Crystal, Space group, Functional, Remark, Excess enthalpy over a mechanical mixture of I-4 HgZn4STe4 and I-4 HgCd4STe4 [meV per atom]
HgZn2Cd2STe4, C2, HSE06, doubtful: it includes the strain energy of another functional's geometry, 3.803